Calculated properties

[BEEF-vdW] hexagonal Zr₂Fe₃Ni (P6₃/mmc), neutral Zr vacancy, 36-atom cell (remark: doubtful): density of states within about 0.4 eV of the Fermi level = 1.004 states/eV per atom, spin polarisation near the Fermi level = 1.44 %, net spin moment of the cell = 0.478 μB, largest spin moment on one atom = 1.773 μB
[GGA-PBEsol] hexagonal Nb₄InC₂P (P6̄m2): density of states within about 0.4 eV of the Fermi level = 0.400 states/eV per atom
[r²SCAN] monoclinic Pd₃Au₇ (C2/m): density of states within about 0.4 eV of the Fermi level = 0.359 states/eV per atom
[HSE] tetragonal Co₂ZrSi₂ (I4/mmm), Mo-on-Co substitution, 1 in 10: density of states within about 0.4 eV of the Fermi level = 0.361 states/eV per atom
[r²SCAN] orthorhombic Hf₄Zr₃Ti (Pmn2₁): density of states within about 0.4 eV of the Fermi level = 0.954 states/eV per atom
[r2SCAN-L] orthorhombic Ru₄Al₅Ge (Cmmm): density of states within about 0.4 eV of the Fermi level = 0.214 states/eV per atom
[PBEsol+SOC] hexagonal PuCoAl (P6̄2m): density of states within about 0.4 eV of the Fermi level = 1.906 states/eV per atom, largest spin moment on one atom = 4.291 μB, largest orbital moment on one atom, in size = 2.431 μB
[r²SCAN] tetragonal BaMgPt₂Al (I4̄m2): density of states within about 0.4 eV of the Fermi level = 0.429 states/eV per atom